We ran r2SCAN on a neutral Ga-on-As antisite (site 2 of 2) in Ga4PAs3 (P-4m2) (32-atom cell) and found that its mean outward relaxation of the nearest neighbours around the defect is 0.017 angstrom and its largest displacement magnitude among host-lattice atoms is 0.054 angstrom. We ran r2SCAN on cadmium substituting for indium (Cd_{In}) in Ag2InSe2S (Cc) (1 out of 6) and found that its a-axis lattice constant is 7.232 angstrom, its unit-cell parameter b is 12.63 angstrom, its c is 7.185 angstrom, its average distance from the impurity site to the 4 nearest atoms is 2.613 angstrom and its volumetric strain based on volume per atom is -0.292 %. When Cd3Hg2S4Te (Imm2) is calculated with Stillinger-Weber (force field), the volume is 26.5 Å³/atom. We ran r2SCAN on a neutral vacant tin site (Va_{Sn}) (next to 2 S and 4 Se) in Sn2SSe3 (Pmn2_1) (24 atoms/cell) and found that its calculated largest energy gap near the Fermi level is 0.422 eV and its calculated HOMO-LUMO energy gap ΔEHL is 0.422 eV. We ran r2SCAN on HfZr2TiN4(11-20) surface (P-6m2) (4.6 Å thick film) and found that its vacuum work function is 3.69 eV. We ran r2SCAN on Cu3Au5 (Amm2) and found that its volume is 15.5 Å³/atom. We ran r2SCAN on molybdenum substituting for germanium (Mo_{Ge}) in Fe2CoGe (F-43m) (1 out of 8) and found that its DOS within ~0.4 eV of EF is 0.575 states/eV per atom, its spin polarization near EF is -32.71 % and its maximum spin magnetic moment on a single atom is 2.951 μB. We ran r2SCAN on LiPoO2Br (P2_1/m) and found that its volume is 18.7 Å³/atom. When Pd3In (Pm-3m) is calculated with HSE12, the DOS within ~0.4 eV of EF is 0.414 states/eV per atom. When Ir2Al8Ge(0 1 0) surface (C2/m) (21.4 Å thick film) is calculated with PBEsol, the vacuum work function is 4.37 eV. We ran PBEsol on Mg2Pd8Zn (P4/mmm) and found that its DOS within ~0.4 eV of EF is 0.732 states/eV per atom, its isotropic shear modulus μ (Hill approximation) is 40.40 GPa, its Hill-averaged Young's modulus is 111.0 GPa, its C11 is 176.7 GPa, its C12 is 132.1 GPa and its C13 is 134.6 GPa. We ran r2SCAN on Ti7AlO12 (P1) and found that its ΔHf is -3.13 eV/atom. When Ca6Pt5Au(0 0 1) surface (Immm) (22.0 Å thick film) is calculated with r2SCAN, the surface energy is 0.87 J m-2. We ran r2SCAN on Ba2GeO2S2(0 1 0) surface (P2_1/m) (15.3 Å thick film) and found that its calculated electronic band gap is 3.51 eV. When KAg2SbSe4(1 0 0) surface (I-42m) (10.5 Å thick film) is calculated with HSE06, the film thickness measured between the outermost atomic centers is 10.23 angstrom and the separation of the closest pair of atoms is 2.478 angstrom. When Hf3Ir2RhAl3(10-10) surface (P-62m) (18.6 Å thick film) is calculated with r2SCAN+rVV10, the vacuum work function is 4.28 eV.